DFT results

crystal; space group; theory; remark; formation energy from the elements [eV/atom]
Ti3Ni3PtBi4; Cm; optB88-vdW; doubtful: it includes the strain energy of another functional's geometry; -0.25
Ba2LiO2F; R-3m; r2SCAN+rVV10; -; -2.84
Ca2ZnSi; Fm-3m; r2SCAN; -; -0.37
BaHfSb2O8; C2/m; PBEsol; -; -2.15
C8H7IO2Ru; P-1; HSE06+D3(BJ); doubtful: it includes the strain energy of another functional's geometry; -0.26
Ru2SiGe; P21; SevenNet-0 (machine-learned potential); -; -0.51
AuAs3O6; P2/m; TM; -; -0.69
TaRu3O8; R-3; HSE06; doubtful: it includes the strain energy of another functional's geometry; -1.31
Nb4Ga3Al; Pmm2; optB86b-vdW; doubtful: it includes the strain energy of another functional's geometry; -0.34
TaZn; P4/nmm; r2SCAN; -; 0.19
Mo2SSe3; Cm; rev-vdW-DF2; -; -0.64
TaNbS4; R3m; SCAN+rVV10; -; -1.20